According to DFT-r2SCAN, the (211) face of HfNi12Ga3 in Im-3m has an E_surf of 2.2 J/m2. At the DFT-r2SCAN level, MnPdSb6 in C2/m shows a V/N of 27 Å^3/atom.